At the HSE06 hybrid DFT level, ordered Al<sub>1.25</sub>In<sub>0.75</sub>NP (Cm) (remark: doubtful: it includes the strain energy of another functional's geometry) shows an alloy formation enthalpy from the Pmc21 parent compounds In<sub>2</sub>NP and Al<sub>2</sub>NP of 85.31 meV per atom.